First-principles data

The Mo_Ni defect in trigonal Ni2In3 (P-3m1) (on 1 of 12 sublattice sites) was studied in HSE06 (remark: doubtful), where its ΔE_sub equals 2.55 eV.
Within optB88-vdW, the Mn_Sn defect in rhombohedral SnSb2Te4 (R-3m) (on 1 of 4 sublattice sites) (remark: doubtful: it includes the strain energy of another functional's geometry) is found to have a ΔE_sub of 0.71 eV.